Calculated properties

Task: estimate the DFT (LDA) result for the (100) facet of Pb<sub>2</sub>SeTe (space group No. 141) (slab thickness = 15.7 Å).
Answer: EA 4.04 eV

Task: estimate the MS1 result for the (100) facet of Ge<sub>5</sub>Si (space group No. 11) (13.8 Å thick hydrogen-passivated film).
Answer: EA 3.51 eV

Q: What does vdW-DF-cx give for Ru substituting for Fe in LiLa2FeO6 (space group R-3) (1 in 4) (remark: not the ground state)?
A: The theoretical E<sub>LUMO</sub> − E<sub>HOMO</sub> is 0.035 eV.

Q: What does DFT-PBEsol give for Ga substituting for Mg (Ga<sub>Mg</sub>) (site 1 of 2) in Pb<sub>5</sub>Mg<sub>3</sub>S<sub>8</sub> (space group No. 38) (1/6 substitution) (remark: doubtful: it relaxed to a cell whose proportions differ from the given one's by over 8%)?
A: The substitution energy E<sub>sub</sub> is 2.35 eV.

Q: What does hybrid DFT (HSE06) give for ZrAgCu<sub>2</sub>LiSe<sub>4</sub> (space group No. 111)?
A: The theoretical energy band gap is 2.45 eV.

Q: What does HSE03 give for the (100) facet of InK<sub>3</sub>Br<sub>4</sub> (space group No. 139) (slab thickness = 9.8 Å)?
A: The theoretical smallest valence-to-conduction band gap at the same k-point is 3.292 eV.

Task: estimate the DFT-PBEsol result for the (101) facet of ZnCaBa (space group No. 129) (slab thickness = 11.1 Å) (remark: doubtful).
Answer: average DOS within approximately ±0.2 eV of the Fermi level 1.115 states/eV per atom

Task: estimate the r2SCAN+SOC result for In<sub>4</sub>AuSb (space group No. 166).
Answer: average DOS within approximately ±0.2 eV of the Fermi level 0.397 states/eV per atom

Q: What does MACE-MPA-0 (machine-learned potential) give for V substituting for Mn in Mn2Co5Ni (space group I4/mmm) (1 in 8)?
A: The substitution energy E<sub>sub</sub> is -0.60 eV.

Q: What does DFT-PBEsol give for CaSrS<sub>2</sub> (space group No. 141)?
A: The static k value is 12.5.

Q: What does SevenNet-0 (machine-learned potential) give for the (010) facet of SnHfGe<sub>2</sub>O<sub>8</sub> (space group No. 65) (slab thickness = 9.9 Å)?
A: The surface energy is 1.09 J m-2.

Task: estimate the DFT-PBEsol result for the (10-10) facet of ZnNi<sub>2</sub>Co (space group No. 166) (slab thickness = 5.8 Å).
Answer: magnetic moment per atom 0.65 μ_B/atom

Task: estimate the HISS result for the (100) surface of Cu2MnSiS4 (space group I-42m) (10.6 Å film).
Answer: E<sub>vac</sub> − E<sub>VBM</sub> 7.31 eV

Task: estimate the DFT-PBEsol result for a neutral Hf vacancy (Vac<sub>Hf</sub>) (site 3 of 3) in VZr<sub>2</sub>Hf<sub>3</sub>N<sub>6</sub> (space group No. 99) (48-atom supercell, referenced to the pure elements) (remark: not the ground state).
Answer: formation enthalpy 3.42 eV

Q: What does DFT (r2SCAN) give for the (101) surface of V6Ga2C (space group I4/mmm) (17.6 Å film)?
A: The average DOS within approximately ±0.2 eV of the Fermi level is 0.771 states/eV per atom.

Task: estimate the hybrid DFT (HSE06) result for the (100) facet of Cu<sub>8</sub>Si (space group No. 139) (slab thickness = 11.3 Å) (remark: doubtful: it includes the strain energy of another functional's geometry).
Answer: surface energy 1.46 J m-2

Q: What does DFT (r2SCAN) give for Ti substituting for Sc in ScAg2CoF7 (space group Imma) (1 in 4) (remark: not the ground state)?
A: The theoretical max. energy gap near E<sub>F</sub> is 0.832 eV.

Task: estimate the hybrid DFT (HSE06) result for GaZr<sub>3</sub>C (space group No. 63).
Answer: theoretical energy band gap 0.00 eV

Task: estimate the DFT-PBEsol result for Ga<sub>3</sub>N<sub>2</sub>P (space group No. 119).
Answer: average DOS within approximately ±0.4 eV of the Fermi level 0.075 states/eV per atom

Task: estimate the DFT (r2SCAN) result for a neutral Al vacancy (site 3 of 5) in ScAl5N6 (space group P3m1) (48-atom cell).
Answer: total magnetization of the cell 3 μB and maximum local spin moment 0.611 μB

Q: What does hybrid DFT (HSE06) give for Bi<sub>2</sub>Au<sub>3</sub>Na<sub>2</sub>Rb (space group No. 166)?
A: The volume per atom is 28.8 Å3/atom.

Q: What does DFT-PBEsol give for Ti substituting for Sn (Ti<sub>Sn</sub>) in cubic SnNb<sub>3</sub> (1/8 substitution)?
A: The average DOS within approximately ±0.4 eV of the Fermi level is 1.086 states/eV per atom.

Q: What does r2SCAN+D3(BJ) give for NpSeO<sub>5</sub> (space group No. 11)?
A: The maximum local spin moment is 0.776 μB.

Task: estimate the DFT (r2SCAN) result for Pt substituting for Pd (Pt<sub>Pd</sub>) in Ni<sub>7</sub>Pd<sub>2</sub>Fe<sub>2</sub>Mn (space group No. 115) (1/8 substitution).
Answer: substitution energy E<sub>sub</sub> -0.57 eV

Q: What does PET-OMat-S (machine-learned potential) give for AgCrSnSe4 (space group Imma)?
A: The E<sub>form</sub> is -0.40 eV atom⁻¹.

Task: estimate the DFT-PBEsol result for VCr2Fe6 (space group Immm) (remark: doubtful).
Answer: magnetic moment per atom 1.15 μ_B/atom

Task: estimate the hybrid DFT (HSE06) result for the (110) facet of PdPt<sub>4</sub>Ru (space group No. 123) (slab thickness = 5.8 Å).
Answer: theoretical energy band gap 0.00 eV

Q: What does vdW-DF3-opt1 give for Pb substituting for Al (Pb<sub>Al</sub>) in AlRh<sub>5</sub> (space group No. 65) (1/6 substitution) (remark: doubtful: it includes the strain energy of another functional's geometry)?
A: The substitution energy E<sub>sub</sub> is 2.41 eV.

Task: estimate the hybrid DFT (HSE06) result for P substituting for O (P<sub>O</sub>) (next to 1 Ga and 2 Sc) in GaScO<sub>3</sub> (space group No. 15) (1/24 substitution).
Answer: theoretical max. energy gap near E<sub>F</sub> 1.710 eV, theoretical E<sub>LUMO</sub> − E<sub>HOMO</sub> 1.710 eV, total magnetization of the cell 1 μB and maximum local spin moment 0.398 μB

Q: What does DFT-PBEsol give for Sn<sub>2</sub>InNi<sub>8</sub> (space group No. 71)?
A: The average DOS within approximately ±0.4 eV of the Fermi level is 0.948 states/eV per atom.

Q: What does r2SCAN+rVV10 give for Ga<sub>3</sub>Pt<sub>4</sub>Ba<sub>2</sub>Sb (space group No. 21)?
A: The average DOS within approximately ±0.4 eV of the Fermi level is 0.390 states/eV per atom.

Q: What does hybrid DFT (HSE06) give for Hg substituting for Ga (Hg<sub>Ga</sub>) (site 2 of 3) in Ga<sub>6</sub>Fe<sub>6</sub>Sc (space group No. 12) (1/12 substitution)?
A: The average DOS within approximately ±0.4 eV of the Fermi level is 0.365 states/eV per atom, the near-E<sub>F</sub> spin polarization is -17.77 %, the total magnetization of the cell is 30.74 μB and the maximum local spin moment is 2.971 μB.